{"formula": "KV2F7", "sg": "Imma", "xc": "r2SCAN+U+rVV10", "spin polarisation of a current along its best direction [%]": 0.0}